Crystal & Symmetry & Case & Theory & Nearest-neighbour distance d$_{NN}$ of V (neighbour: N), charge +2 [Å] & off-center distance of the V dopant, charge state +2 [Å] & Nearest-neighbour distance d$_{NN}$ of V (neighbour: N), charge +1 [Å] & off-center distance of the V dopant, charge state +1 [Å] & Nearest-neighbour distance d$_{NN}$ of V (neighbour: N), charge 0 [Å] & off-center distance of the V dopant, charge state 0 [Å] \\
\hline
Al$_{7}$BN$_{8}$ & Cm, #8 & substitutional vanadium impurity at the B site, ordered phase of the alloy & DD-RSH-CAM & 1.79 & 0.08 & 1.86 & 0.13 & 1.99 & 0.14 \\